Computed values

* Rb₂TlSb₂ (C2/m): r2SCAN+rVV10 Tl 6s partial density of states at the Fermi level per eV per Tl atom 0.24, Tl 6p partial density of states at the Fermi level per eV per Tl atom 0.28, Sb 5s partial density of states at the Fermi level per eV per Sb atom 0.029, Sb 5p partial density of states at the Fermi level per eV per Sb atom 0.78
* La₂GeS₅ (Pbam): r2SCAN meta-GGA zz component of the La electric-field-gradient tensor in its principal axis system 5.73 ×10²¹ V/m², electric field gradient asymmetry η at the lanthanum nucleus 0.31, modulus of the lanthanum nuclear quadrupole coupling e²Qq/h 28.6 MHz, maximum lanthanum nuclear quadrupole resonance (NQR) frequency 6.06 MHz, zz component of the Ge electric-field-gradient tensor in its principal axis system -3.96 ×10²¹ V/m², electric field gradient asymmetry η at the germanium nucleus 0.40
* C8H12CuN18O6 (P-1): r2SCAN+rVV10 conduction-band density-of-states effective mass 13 m_e, Nc at 300 K 1.2e+21 cm^-3, E(next same-spin CB) − E(lowest CB) 1.96 eV, energy offset to the CBM of the other spin channel 1.98 eV, hole density-of-states effective mass 11 m_e, effective density of states at the valence band edge at 300 K 9.1e+20 cm^-3
* Ba2BiSbO6 (C2/m): r2SCAN meta-GGA zz component of the Ba electric-field-gradient tensor in its principal axis system -3.91 ×10²¹ V/m², electric field gradient asymmetry η at the barium nucleus 0.67, modulus of the barium nuclear quadrupole coupling e²Qq/h 22.3 MHz, maximum barium nuclear quadrupole resonance (NQR) frequency 11.9 MHz, zz component of the Bi electric-field-gradient tensor in its principal axis system -0.72 ×10²¹ V/m², electric field gradient asymmetry η at the bismuth nucleus 0.40
* Nb2VRu3 (Pmma): r2SCAN meta-GGA formation energy -0.3 eV per atom
* Ba3AlHO4 (Pnma): r2SCAN meta-GGA conduction-band density-of-states effective mass 2.0 m_e, Nc at 300 K 7.2e+19 cm^-3, energy difference between the first and second conduction bands 0.09 eV, hole effective mass mp* 3.8 m_e, hole density-of-states effective mass 5.1 m_e, effective density of states at the valence band edge at 300 K 2.9e+20 cm^-3
* MgHg₄Se₅ (I4̄m2): r2SCAN+rVV10 Pugh ratio (K/G) 3.83, longitudinal sound velocity 3.08 km/s, shear sound velocity 1.36 km/s, average speed of sound 1.53 km/s, Debye temperature (ΘD) 149 K, glass limit of κ_lat 0.35 W/(m K)
* La₄TeSeS₂ (P2/m): r2SCAN+rVV10 density of states at the Fermi level 0.37 per eV per atom
* Fe₃Ru (P4/mmm): r2SCAN meta-GGA mean interband ε″ (800–2500 nm) 46
* CuS2O6F2 (P-1): r2SCAN+U+rVV10 zz component of the Cu electric-field-gradient tensor in its principal axis system -24.9 ×10²¹ V/m², electric field gradient asymmetry η at the copper nucleus 0.02, modulus of the copper nuclear quadrupole coupling e²Qq/h 133 MHz, maximum copper nuclear quadrupole resonance (NQR) frequency 66.3 MHz, zz component of the S electric-field-gradient tensor in its principal axis system 7.81 ×10²¹ V/m², electric field gradient asymmetry η at the sulfur nucleus 0.31
* Au₃Zn₇ (C2/m): r2SCAN meta-GGA V/N 15 Å^3/atom
* NiPt₄Cu₄ (I4/mmm): r2SCAN meta-GGA occupation n_3d per Ni atom 8.8, centroid of the occupied Ni 3d PDOS (EF = 0) -1.68 eV, occupation n_5d per Pt atom 9.1, centroid of the occupied Pt 5d PDOS (EF = 0) -3.35 eV, occupation n_3d per Cu atom 9.8, centroid of the occupied Cu 3d PDOS (EF = 0) -2.56 eV